At the DFT (r2SCAN) level, titanium ruthenium aluminum boride (Ti2Ru5AlB2) [P4/mbm] shows an absorptive part of the interband relative permittivity at 0.5 eV of 64, an absorptive part of the interband relative permittivity at 0.75 eV of 37, an absorptive part of the interband relative permittivity at 1 eV of 30, an absorptive part of the interband relative permittivity at 1.25 eV of 19, an absorptive part of the interband relative permittivity at 1.5 eV of 17 and an absorptive part of the interband relative permittivity at 2 eV of 25.
According to DFT (r2SCAN), rhodium tin boride (Rh6Sn4B) [P6_3/mmc] has an absorptive part of the interband relative permittivity at 3 eV of 10 and an absorptive part of the interband relative permittivity at 5 eV of 8.2.
According to DFT (r2SCAN), the La-Mg-Zn compound LaMg6Zn6 [Immm] has an absorptive part of the interband relative permittivity at 3 eV of 12 and an absorptive part of the interband relative permittivity at 5 eV of 3.2.
At the DFT (r2SCAN) level, the Ca-Y-Pd-Au compound CaYPdAu [F-43m] shows an absorptive part of the interband relative permittivity at 0.5 eV of 30, an absorptive part of the interband relative permittivity at 0.75 eV of 7.5, an absorptive part of the interband relative permittivity at 1 eV of 3.7, an absorptive part of the interband relative permittivity at 1.25 eV of 3.3, an absorptive part of the interband relative permittivity at 1.5 eV of 6.3 and an absorptive part of the interband relative permittivity at 2 eV of 8.3.
At the r²SCAN+rVV10 level, palladium tin sulfide (PdSn4S3) [Pm] shows an absorptive part of the interband relative permittivity at 0.5 eV of 12, an absorptive part of the interband relative permittivity at 0.75 eV of 8.9, an absorptive part of the interband relative permittivity at 1 eV of 11, an absorptive part of the interband relative permittivity at 1.25 eV of 10, an absorptive part of the interband relative permittivity at 1.5 eV of 17 and an absorptive part of the interband relative permittivity at 2 eV of 18.
At the DFT (r2SCAN) level, the Pd-Pt-Ag compound Pd5PtAg6 [Immm] shows an absorptive part of the interband relative permittivity at 3 eV of 10 and an absorptive part of the interband relative permittivity at 5 eV of 4.4.
According to DFT (r2SCAN), the Sr-Zr-Pd compound SrZrPd2 [P4/mmm] has an absorptive part of the interband relative permittivity at 0.5 eV of 26, an absorptive part of the interband relative permittivity at 0.75 eV of 38, an absorptive part of the interband relative permittivity at 1 eV of 41, an absorptive part of the interband relative permittivity at 1.25 eV of 20, an absorptive part of the interband relative permittivity at 1.5 eV of 15 and an absorptive part of the interband relative permittivity at 2 eV of 14.
At the DFT (r2SCAN) level, the Pt-Cu-Zn compound Pt3CuZn4 [I4/mmm] shows an absorptive part of the interband relative permittivity at 0.5 eV of 51, an absorptive part of the interband relative permittivity at 0.75 eV of 32, an absorptive part of the interband relative permittivity at 1 eV of 28, an absorptive part of the interband relative permittivity at 1.25 eV of 19, an absorptive part of the interband relative permittivity at 1.5 eV of 15 and an absorptive part of the interband relative permittivity at 2 eV of 11.